crystal, space group, system, theory, remark, result
C-type Sc2O3, -, "Pd_Sc, 8a site, 6-fold coordinated by O, average neighbour distance 2.12 Å, at the chemical potentials giving the lowest formation energy, μ_Pd = -0.08 eV and μ_Sc = -8.01 eV referenced to the elements", r2SCAN with HSE06 band edges, not checked against measurements, formation energy in the +1 charge state with the Fermi level at the valence band maximum -1.41 eV; formation energy in the 0 charge state with the Fermi level at the valence band maximum 1.10 eV; formation energy in the -1 charge state with the Fermi level at the valence band maximum 3.93 eV; formation energy in the -2 charge state with the Fermi level at the valence band maximum 8.11 eV; formation energy in the -3 charge state with the Fermi level at the valence band maximum 12.42 eV; formation energy ΔEf with the Fermi level at the center of the bandgap 1.08 eV
zinc-blende CdTe, F-43m, "Br on Te's site, in the growth that favours it most, with chemical potentials relative to the elements of -1.57 eV for Br and -1.03 eV for Te", r2SCAN+rVV10 with HSE06 band edges, not checked against measurements, formation energy in the +1 charge state with the Fermi level at the valence band maximum -0.56 eV; formation energy in the -1 charge state with the Fermi level at the valence band maximum 3.03 eV; formation energy ΔEf with the Fermi level at the center of the bandgap 0.23 eV
MgAl2O4 spinel, Fd-3m, "Ir on Mg's site, with the pure elements as reservoirs", HSE06, a hybrid suits this metal reservoir poorly; not checked against measurements, formation energy in the -2 charge state with the Fermi level at the valence band maximum 19.70 eV; formation energy in the -3 charge state with the Fermi level at the valence band maximum 26.13 eV
zinc-blende BP, F-43m, "Mn on B's site, in the growth that favours it most, with chemical potentials relative to the elements of -0.71 eV for Mn and -0.46 eV for B", r2SCAN with HSE06 band edges, not checked against measurements, formation energy in the +1 charge state with the Fermi level at the valence band maximum 2.95 eV; formation energy in the 0 charge state with the Fermi level at the valence band maximum 3.28 eV; formation energy in the -1 charge state with the Fermi level at the valence band maximum 5.16 eV; formation energy ΔEf with the Fermi level at the center of the bandgap 3.28 eV
rhombohedral GaInZnO4, "R3m, No. 160", "P_O, 3a site, 3-fold coordinated by Ga, average neighbour distance 1.91 Å, at the chemical potentials giving the lowest formation energy, μ_P = -1.35 eV and μ_O = -3.07 eV referenced to the elements", r2SCAN with HSE06 band edges, a lower state may be missing; an unsure finite-size correction; not checked against measurements, formation energy in the +6 charge state with the Fermi level at the valence band maximum -7.58 eV; formation energy in the +5 charge state with the Fermi level at the valence band maximum -7.10 eV; formation energy ΔEf with the Fermi level at the center of the bandgap 0.47 eV
Al4Sb3As, P-43m, "interstitial N, an ordered alloy, in the growth that favours it most, with chemical potentials relative to the elements of -2.87 eV for N", r2SCAN+rVV10 with HSE06 band edges, a lower state may be missing; the defect may not keep this charge in a larger cell; not checked against measurements, formation energy in the +2 charge state with the Fermi level at the valence band maximum 4.48 eV
cristobalite-like GeSe2, "I-42d, No. 122", "K_i, growth conditions chosen to minimise the dopant's formation energy, K chemical potential -2.54 eV referenced to the element", r2SCAN+rVV10 with HSE06 band edges, a lower state may be missing; not checked against measurements, formation energy in the +1 charge state with the Fermi level at the valence band maximum 0.43 eV; formation energy ΔEf with the Fermi level at the center of the bandgap 1.61 eV
cubic ordered In0.25Al0.75P, "P-43m, No. 215", "Rh_Al, atomically ordered alloy, each species in equilibrium with its pure elemental phase", HSE06, a hybrid suits this metal reservoir poorly; not checked against measurements, formation energy in the -2 charge state with the Fermi level at the valence band maximum 5.57 eV
cubic ordered Ga0.75Al0.25P, "P-43m, No. 215", "Ge_Al, alloy with ordered site occupancies, growth conditions best suited to forming the defect, μ_Ge − μ_Ge(elemental) = 0 eV, μ_Al − μ_Al(elemental) = -1.45 eV", r2SCAN with HSE06 band edges + a hydrogenic model with r2SCAN's band mass, not checked against measurements, formation energy in the 0 charge state with the Fermi level at the valence band maximum 1.27 eV
galena (PbS), Fm-3m, "Sc on Pb's site, in the growth that favours it most, with chemical potentials relative to the elements of -3.59 eV for Sc and 0 eV for Pb", r2SCAN+rVV10 with HSE06 band edges + a hydrogenic model with r2SCAN's band mass, not checked against measurements, formation energy in the 0 charge state with the Fermi level at the valence band maximum 0.48 eV
cubic ordered Ga0.25Al0.75P, "P-43m, No. 215", "Cu_Al, alloy with ordered site occupancies, growth conditions best suited to forming the defect, μ_Cu − μ_Cu(elemental) = -0.08 eV, μ_Al − μ_Al(elemental) = -1.28 eV", r2SCAN with HSE06 band edges, the defect may not keep this charge in a larger cell; not checked against measurements, formation energy in the +2 charge state with the Fermi level at the valence band maximum 2.38 eV
monoclinic Al7BN8, "Cm, No. 8", "Cr_i, atomically ordered alloy, each species in equilibrium with its pure elemental phase", HSE06, a lower state may be missing; a hybrid suits this metal reservoir poorly; not checked against measurements, formation energy in the -3 charge state with the Fermi level at the valence band maximum 15.90 eV